Simulation summary

compound & system & theory & remark & ground-state QTAIM charge of Cu [e] & Bader charge of Cu with the core hole (hole charge included) [e] \\
\hline
bare Cu(111) & surface Cu atom (bonded to 9 Cu, and to Cl of the adsorbate; 0.1 Å above the adsorbate-free surface's top heavy atom; one of 4 alike) beside reacted Si2Cl6 (split into Cl5Si2 (on Cu) and Cl (on Cu)), coverage 1.14 per nm² & r²SCAN on r²SCAN+rVV10 geometries & other products may be lower & 0.07 & 0.56 \\